compound; space group; system; functional; remark; ΔE_f [eV]
ZrTi2VN4; F222; neutral Ti vacancy (site 1 of 2), 32-atom cell, from the pure elements; r2SCAN+rVV10; doubtful: it includes the strain energy of another functional's geometry; 3.4
Ti₂Ru; Cmcm; neutral ruthenium vacancy (V_{Ru}), Ti-rich environment, 36 atoms per supercell; DFT-PBEsol; -; 1.6